DFT results

compound & system & functional & remark & kt^2 [%] \\
\hline
wurtzite GaN alloyed with Ca and Zr at 12.5% and 12.5% of the cation sites, respectively & stress-free, one quasi-random Ga36Ca6Zr6N48 cell & HSE06 & not checked against measurements & 6.3 \\
wurtzite-structure AlN with 25% of its cation sites occupied by Sb & stress-free, one quasi-random Al36Sb12N48 cell & r2SCAN & the same calculation in r2SCAN+rVV10 missed its lab check & 0.0 \\
wurtzite-structure AlN with 16.7% of its cation sites occupied by La & (0001) film at +2% biaxial strain, one quasi-random Al40La8N48 cell & LDA & the same calculation in r2SCAN+rVV10 missed its lab check & 8.2 \\
wurtzite-structure AlN with 50% of its cation sites occupied by Sc & (0001) film at -3% biaxial strain, one quasi-random Al24Sc24N48 cell & r2SCAN & the same calculation in r2SCAN+rVV10 missed its lab check & 16.4 \\
wurtzite Al0.75Sc0.25N alloyed with Mg and Zr at 8.33% and 8.33% of the cation sites, respectively & stress-free, one quasi-random Al28Sc12Zr4Mg4N48 cell & r2SCAN+rVV10 & this method missed its lab check & 24.4 \\
wurtzite AlN alloyed with Be and Si at 25% and 25% of the cation sites, respectively & stress-free, one quasi-random Al24Be12Si12N48 cell & PBEsol & the same calculation in r2SCAN+rVV10 missed its lab check & 4.0 \\
wurtzite-structure AlN with 41.7% of its cation sites occupied by Sc & (0001) film at -3% biaxial strain, one quasi-random Al28Sc20N48 cell & PBEsol & the same calculation in r2SCAN+rVV10 missed its lab check & 10.8 \\
wurtzite-structure AlN with 33.3% of its cation sites occupied by Nd & stress-free, one quasi-random Al32Nd16N48 cell & LDA & the same calculation in r2SCAN+rVV10 missed its lab check & 8.1 \\
wurtzite-structure GaN with 8.33% of its cation sites occupied by In & (0001) film at -3% biaxial strain, one quasi-random Ga44In4N48 cell & r2SCAN & not checked against measurements & 0.5 \\
Zr-doped wurtzite AlN with Zr on 6.25% of cation sites and charge-compensating vacancies on 2.08% of cation sites & (0001) film at 0% biaxial strain, one quasi-random Al44Zr3N48 cell & r2SCAN & the same calculation in r2SCAN+rVV10 missed its lab check & 11.4 \\
wurtzite-structure ZnO with 66.7% of its cation sites occupied by Mg & (0001) film at -3% biaxial strain, one quasi-random Mg32Zn16O48 cell & LDA & not checked against measurements & 8.6 \\
wz-AlN with B on 16.7% of all cation sites, ordered into alternate cation layers along c & stress-free, Al40B8N48 cell & r2SCAN+rVV10 & this method missed its lab check & 6.4 \\
wurtzite AlN with In on 12.5% of the cation sites and La on 12.5% of the cation sites & stress-free, one quasi-random Al36In6La6N48 cell & r2SCAN+rVV10 & this method missed its lab check & 6.6 \\
wurtzite-structure GaN with 8.33% of its cation sites occupied by Gd & stress-free, one quasi-random Ga44Gd4N48 cell & r2SCAN+rVV10 & not checked against measurements & 3.1 \\
wurtzite-structure AlN with 16.7% of its cation sites occupied by Lu & (0001) film at 0% biaxial strain, one quasi-random Al40Lu8N48 cell & LDA & the same calculation in r2SCAN+rVV10 missed its lab check & 12.9 \\
wurtzite GaN with B on 16.7% of the cation sites & (0001) film at -2% biaxial strain, one quasi-random Ga40B8N48 cell & LDA & not checked against measurements & 0.1 \\
wurtzite-structure AlN with 25% of its cation sites occupied by Gd & stress-free, one quasi-random Al36Gd12N48 cell & HSE06 & the same calculation in r2SCAN+rVV10 missed its lab check & 8.9 \\
wurtzite GaN with Sr on 4.17% of the cation sites and Sn on 4.17% of the cation sites & stress-free, one quasi-random Ga44Sr2Sn2N48 cell & LDA & not checked against measurements & 2.0 \\
wurtzite Al0.67Sc0.33N with Si on 6.25% of the cation sites and compensating vacancies on 2.08% of the cation sites & stress-free, one quasi-random Al28Sc16Si3N48 cell & r2SCAN & the same calculation in r2SCAN+rVV10 missed its lab check & 17.8 \\
wurtzite-structure AlN with 12.5% of its cation sites occupied by Sc & stress-free, one quasi-random Al42Sc6N48 cell & HSE06 & the same calculation in r2SCAN+rVV10 missed its lab check & 11.0 \\
wurtzite-structure Al0.67Sc0.33N with 16.7% of its cation sites occupied by B & (0001) film at +1% biaxial strain, one quasi-random Al24Sc16B8N48 cell & r2SCAN & the same calculation in r2SCAN+rVV10 missed its lab check & 18.4 \\
wurtzite-structure ZnO with 25% of its cation sites occupied by Be & (0001) film at -3% biaxial strain, one quasi-random Zn36Be12O48 cell & r2SCAN+rVV10 & not checked against measurements; functionals disagree widely & 0.8 \\
wurtzite-structure Al0.67Sc0.33N with 2.08% of its cation sites occupied by La & stress-free, one quasi-random Al31Sc16LaN48 cell & LDA & the same calculation in r2SCAN+rVV10 missed its lab check & 24.2 \\
wurtzite-structure Al0.67Sc0.33N with 16.7% of its cation sites occupied by Ga & (0001) film at -3% biaxial strain, one quasi-random Al24Sc16Ga8N48 cell & r2SCAN & the same calculation in r2SCAN+rVV10 missed its lab check & 4.8 \\